Computed values

| Compound | Symmetry | Theory | Result |
|---|---|---|---|
| Hf6IrBi2 | P-62m | r²SCAN | colour CIELAB (L*) 78; colour CIELAB (a*) 1; colour CIELAB (b*) 4; colour CIELAB (C*) 4 |
| La<sub>11</sub>Mn<sub>3</sub>C<sub>18</sub> | R-3, No. 148 | r²SCAN | mean Bader charge (La) 1.66 e; mean Bader charge (Mn) 0.37 e; mean Bader charge (C) -1.07 e |